DFT results

Formula  Symmetry  Case  Method  CBM effective mass [m0]
Se2W  -  nanosheet, +1% biaxial strain in its plane  GFN1-xTB (tight binding)  0.45
α-Br3CsSn  -  -  PBE  0.14
AlPO4  Pnma  -  r2SCAN  0.47
O8Si3Sn  Fmm2  at 3 GPa  PBE  0.91